Q: What does DFT (PBEsol) give for a (110) film of DyAl (about 10 Å thick)?
A: The mean density of states in a window of roughly ±0.2 eV centred on E_F is 3.755 states/eV per atom, the spin polarisation near the Fermi level is -87.69 % and the largest single-site spin moment (m_max) is 4.688 μ_B.

Q: What does DFT (PBEsol) give for the (100) facet of Mg6AuZn (space group I4/mmm) (film 6.8 angstroms in thickness)?
A: The mean density of states in a window of roughly ±0.2 eV centred on E_F is 0.404 states/eV per atom.

Q: What does HISS give for the (110) surface of Pd3NiCu2 (space group P4/mmm) (4.1 Å film)?
A: The mean density of states in a window of roughly ±0.2 eV centred on E_F is 0.254 states/eV per atom, the spin polarisation near the Fermi level is -34.53 % and the largest single-site spin moment (m_max) is 1.692 μ_B.

Task: estimate the OFR2 result for MgLa2P2 (space group P4/mbm).
Answer: mean density of states in a window of roughly ±0.2 eV centred on E_F 0.193 states/eV per atom

Q: What does HISS give for the (110) facet of inverse Heusler Fe2CoAl (film 8.0 angstroms in thickness) (remark: doubtful: the cells may be in different spin or electronic states, so their differences needn't come from the stated change)?
A: The mean density of states in a window of roughly ±0.2 eV centred on E_F is 0.209 states/eV per atom, the spin polarisation near the Fermi level is 18.41 % and the largest single-site spin moment (m_max) is 3.160 μ_B.

Q: What does SCAN+rVV10 give for the (010) facet of ZrInSb2 (space group Amm2) (film 7.9 angstroms in thickness)?
A: The mean density of states in a window of roughly ±0.2 eV centred on E_F is 0.405 states/eV per atom.

Task: estimate the HISS+SOC result for a (111) film of Cu2P (ca. 12 Å thick).
Answer: mean density of states in a window of roughly ±0.2 eV centred on E_F 0.317 states/eV per atom

Task: estimate the DFT (PBEsol) result for SrAgBi (space group R-3m).
Answer: mean density of states in a window of roughly ±0.2 eV centred on E_F 0.205 states/eV per atom